First-principles data

* Pb₂I₃Br in P3̄m1, No. 164: optB88-vdW electron band mass 0.51 m_e